1. wurtzite BeO (P63mc), interstitial Zn: DD-RSH-CAM shortest Zn–O bond length, q = +2 1.81 Å, shortest Zn–O bond length, q = -2 1.89 Å, shortest Zn–O bond length, q = -3 1.92 Å, shortest Zn–O bond length, q = -4 1.93 Å
2. germanium (100) surface in the 2×1 reconstruction with one hydrogen atom at each end of every dimer, etch step (*Ge)2(*GeH)GeH + HCl(g) → (*Ge)2(*GeH)GeCl + H2(g) (HCl replacing H), 1.28 nm² slab model: transition-state theory on r2SCAN+rVV10 (remark: this method missed its lab check on barriers) log10 of the reaction rate per free site in s⁻¹ from the gas phase at 1 Torr and 25 °C -12.1, log10 of the reaction rate per free site in s⁻¹ from the gas phase at 1 Torr and 250 °C -5.2, log10 of the reaction rate per free site in s⁻¹ from the gas phase at 1 Torr and 600 °C -1.4, log10 k (k in s⁻¹, reaction from the adsorbed state, 25 °C) -6.0, log10 k (k in s⁻¹, reaction from the adsorbed state, 250 °C) 2.0